Calculated properties

At the transition-state theory on RPBE with r2SCAN+rVV10's prefactor level, an isolated Co adatom on Ru(0001) covered with 0.25 ML of S (remark: not checked against measurements; the added element's arrangement is assumed) shows a hopping rate per path in the easiest direction at 25 °C of 1.8e+07 s⁻¹, a hopping rate per path in the easiest direction at 100 °C of 2e+08 s⁻¹, a hopping rate per path in the easiest direction at 250 °C of 3.3e+09 s⁻¹ and a hopping rate per path in the easiest direction at 400 °C of 1.5e+10 s⁻¹. At the transition-state theory on r2SCAN+rVV10 level, an adsorbed Ru monomer on Cu(111) stretched biaxially by 3% (remark: not checked against measurements; only a scale, as the barrier is under 3 kT) shows a hopping rate per path in the easiest direction at 25 °C of 6.4e+11 s⁻¹, a hopping rate per path in the easiest direction at 100 °C of 7.9e+11 s⁻¹, a hopping rate per path in the easiest direction at 250 °C of 1e+12 s⁻¹ and a hopping rate per path in the easiest direction at 400 °C of 1.2e+12 s⁻¹.